Computed values

InGaZnO4, recoiling O atom, layered, Ga/Zn-ordered structure, axes b < a < c, bonded to 3 In and 1 Zn, 182-atom cell at 0 K, kicked about 3° off [100], 60° from pointing at a bonded neighbour, on a line that passes 0.9 Å from the In atom 3.9 Å ahead, one trajectory after a recoil of 14.3 eV
functional: RPBE on r²SCAN geometries
remark: not checked against measurements; may depend on the k-points and the cell's size
maximum potential energy along the trajectory relative to the perfect crystal: 10.82 eV

AlAs (aluminum arsenide) [F-43m, cubic], Al recoil, 17.2 eV PKA bonded to 4 As, 144-atom supercell, 0 K, recoil along [1 1 0.17], 28° from the direction to a bonded neighbor, impact parameter 0.5 Å relative to the Al atom 4.0 Å ahead, single trajectory
functional: RPBE on r²SCAN geometries
remark: not checked against measurements
maximum potential energy along the trajectory relative to the perfect crystal: 11.91 eV

WS2 (tungsten sulfide), S recoil, 2H stacking, CN = 3 (W), 150-atom cell, 0 K, cell parameters from r2SCAN+rVV10, launched in the [-1 0.04 0.96 0.42] direction, 4° off the nearest bond, miss distance 0.2 Å from the W atom 2.4 Å in front, one MD trajectory, 17.2 eV PKA
functional: HSE06 on r²SCAN geometries
remark: not checked against measurements
maximum potential energy along the trajectory relative to the perfect crystal: 14.98 eV

GaP (gallium phosphide) [F-43m, cubic], P recoil, 144-atom simulation box at 0 K, one trajectory at recoil energy 20.6 eV, 4 bonded Ga neighbours, knock-on along [-0.2 -1 -0.57] at 29° to the direction towards one of them, Ga atom 2.1 Å forward along the recoil axis and 1.1 Å off it
functional: r²SCAN molecular dynamics
remark: may be off, as a trajectory didn't conserve energy well
excess potential energy over the defect-free crystal at t = 436.98 fs: 13.14 eV
excess potential energy over the defect-free crystal at t = 654.2 fs: 10.94 eV
excess potential energy over the defect-free crystal at t = 977.69 fs: 8.44 eV

AlSb [F-43m], recoiling Al atom, bonded to 4 Sb, 144-atom cell at 0 K, kicked about 3° off [110], 38° from pointing at a bonded neighbour, on a line that passes 0.2 Å from the Al atom 4.4 Å ahead, one trajectory after a recoil of 11.9 eV
functional: HSE06 on r²SCAN geometries
remark: not checked against measurements
maximum potential energy along the trajectory relative to the perfect crystal: 10.15 eV

HfO2, recoiling Hf atom, monoclinic baddeleyite structure, axes a < b < c, β = 99°, bonded to 7 O, 192-atom cell at 0 K, kicked along [0.39 -0.19 -1], 57° from pointing at a bonded neighbour, on a line that passes 1.2 Å from the O atom 3.5 Å ahead, one trajectory after a recoil of 42.8 eV
functional: r2SCAN
remark: not checked against measurements; may be off, as a trajectory didn't conserve energy well
maximum potential energy along the trajectory relative to the perfect crystal: 30.04 eV

AlF3 (aluminum fluoride), Al recoil, α-AlF3 structure, bonded to 6 F, 176-atom supercell at 0 K, recoil about 3° from [10-10] and 40° from the nearest bond direction, passing 1.1 Å from the F atom 1.4 Å ahead, single trajectory at a 81 eV recoil
functional: PBEsol on r²SCAN geometries
remark: not checked against measurements
maximum potential energy along the trajectory relative to the perfect crystal: 47.64 eV

MoS2 (molybdenum sulfide), Mo recoil, 2H polytype, coordinated by 6 S, 150-atom supercell, T = 0 K, r2SCAN+rVV10 lattice parameters, recoil direction about 3° from [0001] and 48° from the direction to a bonded neighbor, impact parameter 0.2 Å with the S atom 4.7 Å ahead, single trajectory at a recoil energy of 15.7 eV
functional: PBEsol on r²SCAN geometries
remark: not checked against measurements
maximum potential energy along the trajectory relative to the perfect crystal: 11.83 eV

Si2N2O, recoiling Si atom, sinoite structure, axes c < b < a, bonded to 3 N and 1 O, 200-atom cell at 0 K, kicked about 3° off [100], 59° from pointing at a bonded neighbour, on a line that passes 1.5 Å from the N atom 0.9 Å ahead, one trajectory after a recoil of 51.4 eV
functional: RPBE on r²SCAN geometries
remark: not checked against measurements
maximum potential energy along the trajectory relative to the perfect crystal: 35.90 eV

SiC [P6_3mc, hexagonal], Si recoil, 4H polytype, PKA on one of the inequivalent sites with 4 C nearest neighbors, 192-atom supercell at 0 K, recoil along [1 -0.61 -0.39 0.7], 33° from the direction to a bonded neighbor, impact parameter 0.7 Å with the Si atom 3.0 Å ahead, single trajectory at a PKA energy of 81 eV
functional: r²SCAN molecular dynamics
excess potential energy over the defect-free crystal at t = 415.01 fs: 24.28 eV

BN, N recoil, h-BN structure, bonded to 3 B, 192-atom cell, 0 K, r2SCAN+rVV10 lattice parameters, PKA direction [0.76 -1 0.24 -0.22] in four-index notation, 24° off-bond, 0.6 Å impact parameter on the B atom 1.3 Å ahead, individual trajectory, recoil energy 32.6 eV
functional: RPBE on r²SCAN geometries
remark: not checked against measurements
maximum potential energy along the trajectory relative to the perfect crystal: 21.91 eV

GaN (gallium nitride) [P6_3mc, hexagonal], N recoil, WZ, 4 bonds to Ga, 192-atom cell, 0 K, knock-on ≈3° off [000-1], 3° from head-on with a bonded atom, impact parameter b = 0.1 Å to Ga 1.9 Å ahead, E_PKA = 74 eV, single run
functional: r²SCAN molecular dynamics
remark: the pseudopotentials are a few % off in the closest collision
excess potential energy over the defect-free crystal at t = 26.28 fs: 27.16 eV
excess potential energy over the defect-free crystal at t = 38.68 fs: 32.26 eV
excess potential energy over the defect-free crystal at t = 57.78 fs: 42.60 eV
excess potential energy over the defect-free crystal at t = 87.9 fs: 51.10 eV
excess potential energy over the defect-free crystal at t = 131.81 fs: 47.10 eV
excess potential energy over the defect-free crystal at t = 194.32 fs: 32.36 eV

MgO (magnesium oxide) [Fm-3m, cubic], O recoil, 6-fold coordinated by Mg, 184 atoms in the cell, 0 K, knock-on direction ≈3° from [211] and 33° from an outward bond vector, Mg atom 1.8 Å ahead and 1.1 Å off that line, one run with recoil energy 42.8 eV
functional: r²SCAN molecular dynamics
excess potential energy over the defect-free crystal at t = 28.1 fs: 24.20 eV
excess potential energy over the defect-free crystal at t = 41.12 fs: 29.25 eV
excess potential energy over the defect-free crystal at t = 62.35 fs: 33.30 eV
excess potential energy over the defect-free crystal at t = 93.64 fs: 24.52 eV
excess potential energy over the defect-free crystal at t = 139.12 fs: 21.65 eV
excess potential energy over the defect-free crystal at t = 209.64 fs: 20.75 eV